Task: estimate the DFT-r2SCAN result for a (11-20) slab of YZr3C2S2 (No. 156) (8.6 Å slab).
Answer: D(E) averaged from about 0.2 eV below to about 0.2 eV above EF 0.414 states/eV per atom

Q: What does DFT-HSE06 give for a (110) slab of Mn2Ag2AsS6 (No. 12) (15.2 Å slab) (remark: not the ground state)?
A: The D(E) averaged from about 0.2 eV below to about 0.2 eV above EF is 0.163 states/eV per atom, the DOS spin polarization near EF is 93.30 % and the maximum site-projected spin moment is 3.747 μ_B.

Q: What does DFT-HSE06 give for a (010) slab of La2PdNiCu (No. 11) (8.3 Å slab)?
A: The D(E) averaged from about 0.2 eV below to about 0.2 eV above EF is 0.552 states/eV per atom.

Task: estimate the DFT-r2SCAN result for the (100) surface of Ni2Cu (C2/c) (9.5 Å film).
Answer: D(E) averaged from about 0.2 eV below to about 0.2 eV above EF 1.108 states/eV per atom, DOS spin polarization near EF -69.40 % and maximum site-projected spin moment 0.801 μ_B

Q: What does optB88-vdW give for a (110) slab of Ti4RhAg (No. 123) (8.5 Å slab)?
A: The D(E) averaged from about 0.2 eV below to about 0.2 eV above EF is 1.262 states/eV per atom.

Task: estimate the DFT-PBEsol result for a (001) slab of FePd3Au (No. 15) (4.5 Å slab).
Answer: D(E) averaged from about 0.2 eV below to about 0.2 eV above EF 0.813 states/eV per atom, DOS spin polarization near EF -64.00 % and maximum site-projected spin moment 3.374 μ_B

Task: estimate the r²SCAN+SOC result for Ta3Al2 (No. 127).
Answer: D(E) averaged from about 0.2 eV below to about 0.2 eV above EF 0.298 states/eV per atom

Q: What does DFT-HSE06 give for a (010) slab of Au4InSn2 (No. 55) (5.2 Å slab) (remark: doubtful)?
A: The D(E) averaged from about 0.2 eV below to about 0.2 eV above EF is 0.325 states/eV per atom.

Q: What does v2-sregTM give for ZrRuCoGa (F-43m)?
A: The D(E) averaged from about 0.2 eV below to about 0.2 eV above EF is 0.113 states/eV per atom.

Task: estimate the DFT-PBEsol result for a (110) thin film of PdAu8 (roughly 12 Å in thickness, corresponding to a {100} face of the cubic parent) (remark: doubtful).
Answer: D(E) averaged from about 0.2 eV below to about 0.2 eV above EF 0.264 states/eV per atom

Task: estimate the DFT-HSE06 result for a (10-10) film of Ca3Mg3In2Ga (about 14 Å thick (on the ordered crystal's own axes), with Sr for the outermost Ca) (remark: doubtful).
Answer: D(E) averaged from about 0.2 eV below to about 0.2 eV above EF 0.469 states/eV per atom

Q: What does DFT (LDA) give for a (100) slab of TlNi3O6 (No. 12) (9.4 Å slab)?
A: The D(E) averaged from about 0.2 eV below to about 0.2 eV above EF is 0.461 states/eV per atom, the DOS spin polarization near EF is -19.10 % and the maximum site-projected spin moment is 0.732 μ_B.